Calculated properties

1. Ba-Sr compound BaSr8 (space group C2/m, no. 12): r²SCAN average Bader charge of Ba 0.34 e, average Bader charge of Sr -0.04 e
2. Ru-Rh compound RuRh (space group P-3m1, no. 164): r²SCAN average Bader charge of Ru 0.09 e, average Bader charge of Rh -0.09 e
3. Ho-Pt-Ga compound Ho3Pt2Ga9 (space group Immm, no. 71): r²SCAN average Bader charge of Ho 1.56 e, average Bader charge of Pt -1.45 e, average Bader charge of Ga -0.20 e
4. Nb-Ru-Al compound Nb5Ru6Al (space group Immm, no. 71): r²SCAN average Bader charge of Nb 1.16 e, average Bader charge of Ru -1.28 e, average Bader charge of Al 1.86 e
5. Li2MgHgI6 (lithium magnesium mercury iodide) (space group R3, no. 146): r²SCAN+rVV10 average Bader charge of Li 0.90 e, average Bader charge of Mg 1.67 e, average Bader charge of Hg 0.48 e, average Bader charge of I -0.66 e
6. Ta4Nb3Mo4 (space group C2/m): r²SCAN average Bader charge of Ta 0.21 e, average Bader charge of Nb 0.38 e, average Bader charge of Mo -0.50 e
7. CaCuAlSi2 (space group I-4m2): r²SCAN average Bader charge of Ca 1.37 e, average Bader charge of Cu -0.29 e, average Bader charge of Al 1.83 e, average Bader charge of Si -1.46 e
8. CsBaNpBr6 (cesium barium neptunium bromide) (space group P-31c, no. 163): r²SCAN+U average Bader charge of Cs 0.88 e, average Bader charge of Ba 1.58 e, average Bader charge of Np 2.01 e, average Bader charge of Br -0.75 e
9. Ti2CAs (space group R3m, no. 160): r²SCAN average Bader charge of Ti 1.56 e, average Bader charge of C -2.01 e, average Bader charge of As -1.10 e
10. Ca2Pt6P (calcium platinum phosphide) (space group C2/m, no. 12): r²SCAN average Bader charge of Ca 1.41 e, average Bader charge of Pt -0.51 e, average Bader charge of P 0.26 e
11. Y-Pt-Au-Zn compound Y3Pt2AuZn3 (space group P-62m, no. 189): r²SCAN average Bader charge of Y 1.75 e, average Bader charge of Pt -1.89 e, average Bader charge of Au -1.39 e, average Bader charge of Zn -0.03 e
12. PbBa2TeO6 (space group C2/m, no. 12): r²SCAN average Bader charge of Ba 1.61 e, average Bader charge of Pb 1.44 e, average Bader charge of Te 3.35 e, average Bader charge of O -1.33 e